[PBE] cubic Al3InP4 (P-43m): mixing energy relative to AlP and InP in the F-43m structure = 12.75 meV/atom
[r2SCAN] tetragonal AlInP2 (P-4m2) (remark: doubtful: it includes the strain energy of another functional's geometry): mixing energy relative to AlP and InP in the F-43m structure = 13.30 meV/atom